DFT results

formula; space group; system; method; result
ScTe (scandium monotelluride); P6_3/mmc, no. 194; -; DFT (PBE); electronic density of states near the Fermi level (within about 0.2 eV) 0.583 states/eV per atom
NbSiC2; P6_3mc, no. 186; -; DFT (PBE); electronic density of states near the Fermi level (within about 0.2 eV) 0.430 states/eV per atom
Y2AlCoO6 (yttrium aluminum cobalt oxide); P-6m2, no. 187; same cell size and shape as Y2MnCoO6; DFT (PBE); "electronic density of states near the Fermi level (within about 0.2 eV) 0.441 states/eV per atom; near-EF spin polarization -85.66 %; largest atomic spin magnetic moment 1.641 Bohr magnetons"
Ru-Pt-Ag compound Ru5Pt3Ag2; Cmmm, no. 65; +3% axial strain along [100] at fixed cross-section; DFT (PBE); "electronic density of states near the Fermi level (within about 0.2 eV) 1.480 states/eV per atom; near-EF spin polarization -1.71 %; largest atomic spin magnetic moment 0.469 Bohr magnetons; strain energy Es 13.43 meV atom⁻¹; σ_uniaxial (tensile > 0) 9.169 GPa"
BVSe4; Cmmm, no. 65; pressure: 15 GPa; DFT (PBEsol); "electronic density of states near the Fermi level (within about 0.2 eV) 0.482 states/eV per atom; near-EF spin polarization 27.19 %; largest atomic spin magnetic moment 0.380 Bohr magnetons"
PtSi (platinum silicide); F-43m, no. 216; pressure: 12 GPa; DFT (r2SCAN); "electronic density of states near the Fermi level (within about 0.2 eV) 0.371 states/eV per atom; average electron speed at the Fermi level 10.19 10⁵ m/s; enthalpy relative to the Pnma phase 576.0 meV atom⁻¹"
CuInO2 (copper indium oxide); R3m, no. 160; same cell size and shape as CuGaO2; WC; "electronic density of states near the Fermi level (within about 0.2 eV) 0.369 states/eV per atom; average electron speed at the Fermi level 1.978 10⁵ m/s"
Mn-Fe compound MnFe3; P2/m, no. 10; -; DFT (PBEsol); "electronic density of states near the Fermi level (within about 0.2 eV) 1.081 states/eV per atom; average electron speed at the Fermi level 2.655 10⁵ m/s; near-EF spin polarization 41.88 %; largest atomic spin magnetic moment 2.088 Bohr magnetons"
Ti4C3N; Pm-3m, no. 221; uniaxially strained by +1.5% along [001]; DFT (PBEsol); "electronic density of states near the Fermi level (within about 0.2 eV) 0.223 states/eV per atom; strain energy Es 3.418 meV atom⁻¹; σ_uniaxial (tensile > 0) 7.311 GPa"
CoNbSe4 (cobalt niobium selenide); P-6m2, no. 187; -; DFT (r2SCAN); electronic density of states near the Fermi level (within about 0.2 eV) 0.728 states/eV per atom
beta-tin Si; I41/amd; +1.2% uniaxial strain along [110]; DFT (PBE); "electronic density of states near the Fermi level (within about 0.2 eV) 0.353 states/eV per atom; average electron speed at the Fermi level 12.67 10⁵ m/s; strain energy Es 1.358 meV atom⁻¹; σ_uniaxial (tensile > 0) 1.999 GPa"
RuAg; Cmmm; at 3 GPa; AM05; "electronic density of states near the Fermi level (within about 0.2 eV) 1.435 states/eV per atom; average electron speed at the Fermi level 3.479 10⁵ m/s; largest atomic spin magnetic moment 0.000 Bohr magnetons"